DFT results

We ran r²SCAN on Zr3Rh (space group Cmcm) and found that its plasma frequency is 3.1 eV, its square root of the mean-square Fermi velocity is 0.27 ×10⁶ m/s, its logarithmic average phonon frequency ω$_{log}$ is 13 meV, its ħω̄_2 is 15 meV, its EPC constant λ × second moment of the phonon energy ⟨ω²⟩ is 190 meV² and its median phonon energy weighted by α²F(ω)/ω is 14 meV.
When Ruddlesden-Popper Sr$_{3}$Fe$_{2}$O$_{7}$ is calculated with PBEsol, the spin-resolved plasma frequency ω$_{p}$ (each spin) is 2.3 eV, the DOS at E$_{F}$ per spin channel is 0.14 per eV per atom, the electron-phonon coupling strength for carriers of either spin is 0.32 and the spin-resolved λ$_{tr}$ (either spin channel) is 0.61.
When TaRu$_{7}$ (space group No. 187) is calculated with r²SCAN, the plasma frequency is 5.9 eV, the square root of the mean-square Fermi velocity is 0.42 ×10⁶ m/s, the logarithmic average phonon frequency ω$_{log}$ is 20 meV, the ħω̄_2 is 21 meV, the EPC constant λ × second moment of the phonon energy ⟨ω²⟩ is 330 meV² and the median phonon energy weighted by α²F(ω)/ω is 21 meV.
When ScHfB$_{4}$ (space group No. 191) is calculated with PBEsol with spin–orbit coupling, the plasma frequency is 5.4 eV, the square root of the mean-square Fermi velocity is 0.70 ×10⁶ m/s, the total density of states at E$_{F}$ (spin up + spin down) is 0.22 per eV per atom, the λ$_{ep}$ is 0.24, the transport e-ph coupling strength (λ$_{tr}$) is 0.26 and the λ$_{tr}$-weighted median phonon energy is 62 meV.
When Heusler Cu$_{2}$TiAl is calculated with r²SCAN, the plasma frequency is 4.9 eV, the square root of the mean-square Fermi velocity is 0.55 ×10⁶ m/s, the total density of states at E$_{F}$ (spin up + spin down) is 0.40 per eV per atom, the λ$_{ep}$ is 0.28, the transport e-ph coupling strength (λ$_{tr}$) is 0.32 and the λ$_{tr}$-weighted median phonon energy is 14 meV.
When CrB-type manganese monoboride is calculated with PBEsol, the plasma frequency of the majority-spin carriers is 2.9 eV, the majority-spin electronic density of states N_↑(E$_{F}$) is 0.30 per eV per atom, the e–ph coupling parameter λ$_{maj}$ of majority-spin electrons is 0.27, the transport EPC parameter in the majority spin channel is 0.32, the plasma frequency of the minority-spin carriers is 3.2 eV and the minority-spin density of states at the Fermi level is 0.26 per eV per atom.
When YRhSi (space group Pnma) is calculated with r²SCAN, the plasma frequency is 3.0 eV, the square root of the mean-square Fermi velocity is 0.39 ×10⁶ m/s, the total density of states at E$_{F}$ (spin up + spin down) is 0.41 per eV per atom, the λ$_{ep}$ is 0.39, the transport e-ph coupling strength (λ$_{tr}$) is 0.41 and the λ$_{tr}$-weighted median phonon energy is 16 meV.
We ran PBEsol with spin–orbit coupling on CaIrSn2 (space group Cmcm) and found that its plasma frequency is 3.6 eV, its square root of the mean-square Fermi velocity is 0.52 ×10⁶ m/s, its logarithmic average phonon frequency ω$_{log}$ is 13 meV, its ħω̄_2 is 15 meV, its EPC constant λ × second moment of the phonon energy ⟨ω²⟩ is 73 meV² and its median phonon energy weighted by α²F(ω)/ω is 14 meV.